Calculated properties

PBEsol ΔSCF on r2SCAN geometries run on 4H-silicon carbide, substitutional Cd on the Si site, 4H polytype, charge -2, on the Si site with 4 C at 1.88 to 1.89 Å, atom: C with 3 Si at 1.81 Å and 1 Cd at 2.15 Å, 2.2 Å from the defect (remark: such values missed their lab check) finished: C 1s XPS chemical shift vs. the equivalent site in the defect-free crystal = -1.64 eV, C 1s core-level binding energy shift relative to the average over C sites in the perfect crystal = -1.62 eV
HSE06 ΔSCF on r2SCAN+rVV10 geometries run on (-111)-oriented monoclinic HfO2 after surface hydroxylation (2.3 × 10¹⁴ terminal and 2.3 × 10¹⁴ bridging OH groups/cm²), C atom (in C12H14Hf; bonded to 3 H and C; 2.4 Å above the adsorbate-free surface's top heavy atom) of the adsorbed product of the step O-H* + O-Hf(MeCp)2(OMe)* → (O)2Hf(MeCp)2* + MeOH (earlier: Hf(MeCp)2Me(OMe) binds at O-H and loses Me as CH4), θ = 0.76 nm⁻² (remark: not checked against measurements; the product may have lower forms) finished: core-level C 1s binding-energy shift (relative to C bonded to 3 H and C in gaseous Hf(MeCp)2Me(OMe)) = -0.30 eV
HSE06 ΔSCF on r2SCAN+rVV10 geometries run on β-Si3N4(0001) with 6.0 F and 6.0 NH per nm², C atom (in C11H13Hf; bonded to 3 H and Hf) of reacted HfCp2Me2 (split into C11H13FHf (with F from the slab, with no bond to the surface) and CH3 (on Si)), coverage 0.67 per nm² (remark: not checked against measurements; other products may be lower) finished: core-level C 1s binding-energy shift (relative to C bonded to 3 H and Hf in gaseous HfCp2Me2) = -0.02 eV
HSE06 ΔSCF on r2SCAN+rVV10 geometries run on OH/H-terminated Si0.5Ge0.5(100) (OH on Si and H on Ge of each dimer, alternating sides along the row), C atom (in C5H2F6O2; bonded to O and 2 C) of reacted hexafluoroacetylacetone (enol) (inserted into a surface Ge-Si bond), θ = 0.82 nm⁻² (remark: not checked against measurements; one random arrangement of the alloy; other products may be lower; less sure, as electrons probably drifted into a level that the hole pulls down) finished: XPS chemical shift of C 1s referenced to C bound to O and 2 C in gaseous Hhfac, with bond lengths to heavy atoms of 1.31, 1.36 and 1.52 Å = -3.30 eV
r2SCAN ΔSCF on r2SCAN+rVV10 geometries run on hydroxylated (0001) surface of α-Al2O3 with a bridging OH density of 15.3 nm⁻², C atom (in a molecule with no bond to the surface; bonded to 2 H and 2 C; one of 2 alike) of intact adsorbed (benzene)(1,3-cyclohexadiene)ruthenium, θ = 0.73 nm⁻² (remark: not checked against measurements) finished: core-level C 1s binding-energy shift (relative to C bonded to 2 H and 2 C in gaseous Ru(C6H6)(chd)) = -0.71 eV, initial-state part of the C 1s shift (relative to C bonded to 2 H and 2 C in gaseous Ru(C6H6)(chd)) = -0.15 eV, final-state (screening) part of the C 1s shift (relative to C bonded to 2 H and 2 C in gaseous Ru(C6H6)(chd)) = -0.56 eV
PBEsol ΔSCF on HSE06 geometries run on nitrided SiO2 on the polar faces of 4H-SiC, C atom (bonded to 1 H at 1.11 Å and 3 Si at 1.86 to 1.90 Å; bonded to the added H; 1.1 Å into the 4H-SiC from the interface at the C face (000-1) of 4H-SiC) at interstitial H (charge 0; spin moment 1 μB; 2.1 Å into the 4H-SiC from the interface at the C face (000-1) of 4H-SiC) in a stack (remark: atoms' shifts narrowly missed their lab check; one small model of the interface; the mean of any spin-split line) finished: C 1s core-level shift relative to the mean binding energy inside defect-free 4H-SiC = 0.15 eV
HSE06 ΔSCF on r2SCAN+rVV10 geometries run on Si(100)-(2×1):H,OH with one of each on every dimer and all OH along the same edge of the row, C atom (in C6H19AlN3; bonded to 3 H and N; C-N 1.45 Å; one of 4 alike) of reacted Al(NMe2)3 (turned into C6H19AlN3 (with H from the slab, on O)), θ = 0.85 nm⁻² (remark: not checked against measurements; the surface is metastable, as it has a lower form; other products may be lower) finished: C 1s core-level shift vs. C bonded to 3 H and N in gaseous tris(dimethylamido)aluminum = -0.80 eV
HSE06 ΔSCF on r2SCAN+rVV10 geometries run on Ge(100)-(2×1), with one OH and one H on each dimer, and every OH on the same side of the row, C atom (in C2H6Al; bonded to 3 H and Al; one of 2 alike) of the adsorbed product of the step O-H* + AlMe3 → O-AlMe2* + CH4, coverage 0.78 per nm² (remark: not checked against measurements; the product may have lower forms) finished: shift in C 1s binding energy from that of C bonded to 3 H and Al in gaseous trimethylaluminum (TMA) = -1.72 eV
PBEsol ΔSCF on r2SCAN+rVV10 geometries run on clean GaAs(110) surface, C atom (bonded to 3 H and C; one of 2 alike) of intact adsorbed AlMe2(OiPr), θ = 0.74 nm⁻² (remark: not checked against measurements) finished: C 1s ΔBE relative to C bound to 3 H and C in gas-phase DMAI = -0.77 eV
r2SCAN ΔSCF on r2SCAN+rVV10 geometries run on adsorbate-free Pt(111), C atom (in C5MoO5; bonded to O and Mo, and to Pt of the surface; one of 3 alike) of reacted Mo(CO)6 (split into C5MoO5 (on Pt) and CO (on Pt)), θ = 0.94 nm⁻² (remark: not checked against measurements; other products may be lower) finished: C 1s core-level shift (work function of the adsorbate-free surface added) with respect to C bound to O and Mo in gaseous molybdenum hexacarbonyl = -2.30 eV, initial-state part of the C 1s shift (relative to C bonded to O and Mo in gaseous hexacarbonylmolybdenum, after adding the adsorbate-free surface's work function) = 0.33 eV, final-state (screening) part of the C 1s shift (relative to C bonded to O and Mo in gaseous hexacarbonylmolybdenum, after adding the adsorbate-free surface's work function) = -2.63 eV
PBEsol ΔSCF on r2SCAN+rVV10 geometries run on bare Ru(0001), C atom (bonded to H and 2 C, and to Ru of the surface; C-C 1.43 to 1.46 Å, C-surface Ru 2.22 Å) of intact adsorbed Ru(acac)3, coverage 0.63 per nm² (remark: not checked against measurements; partly dissociated, with a bond stretched by over 18%) finished: XPS chemical shift of C 1s vs. C bonded to 4 H in CH4(g) (adsorbate-free surface work function added) = -1.56 eV
HSE06 ΔSCF on r2SCAN+rVV10 geometries run on amorphous Ta2O5 bearing 4.7 OH groups per square nanometer, C atom (in C4H10AlO; bonded to 3 H and Al) of the adsorbed product of the step O-H* + AlMe2(OiPr) → O-AlMe(OiPr)* + CH4, θ = 0.79 nm⁻² (remark: not checked against measurements; one small patch, and a learned potential made the glass; the surface is metastable, as it has a lower form; the product may have lower forms) finished: C 1s photoelectron binding-energy shift ΔEb, taking C bonded to 3 H and Al in gaseous Me2Al(O-i-Pr) as zero = -1.63 eV
PBEsol ΔSCF on r2SCAN+rVV10 geometries run on bare hexagonal La2O3(0001) surface, C atom (bonded to H, N and C; one of 2 alike) of intact adsorbed pyridine, θ = 0.83 nm⁻² (remark: not checked against measurements; a little less sure, as it converged slowly) finished: C 1s CLBE shift referenced to the C bonded to H, N and C in the free pyridine molecule = -0.39 eV
CCSD(T) with a fixed core hole on r2SCAN+rVV10 geometries run on gaseous 1,3-cyclohexadiene (chd), C atom (bonded to H and 2 C; C-C 1.34 to 1.46 Å; one of 2 alike), molecule in vacuo finished: C 1s BE shift from C with 4 bonded H neighbors in CH4 vapor = -0.55 eV
r2SCAN ΔSCF on r2SCAN+rVV10 geometries run on AlN(0001), with three F for every four top Al atoms, C atom (bonded to 3 H and Al, and to Al of the surface) of intact adsorbed AlMe2Cl, coverage 1.00 per nm² (remark: not checked against measurements; the slab has an unscreened polarization field; at best metastable, as a reacted form is lower; a bond of the surface opens) finished: C 1s core-level shift with respect to C bound to 3 H and Al in gaseous dimethylaluminum chloride = 0.35 eV, initial-state contribution to the C 1s core-level shift relative to C bonded to 3 H and Al in gaseous AlMe2Cl = 1.78 eV, ΔEFS(C 1s) vs. C(3 H, Al) in AlMe2Cl(g) = -1.43 eV
PBEsol ΔSCF on r2SCAN+rVV10 geometries run on α-cristobalite SiO2(101) at a surface fluorine coverage of 4.9 nm⁻², C atom (in C2H6N; bonded to 3 H and N; one of 2 alike) of reacted Zr(NMe2)4 (split into C6H18FN3Zr (with F from the slab, on O and Si) and C2H6N (on Si)), θ = 0.61 nm⁻² (remark: not checked against measurements; other products may be lower) finished: C 1s CLS relative to gas-phase Zr(NMe2)4 reference (C bonded to 3 H and N, mean over 8 atoms) = 0.84 eV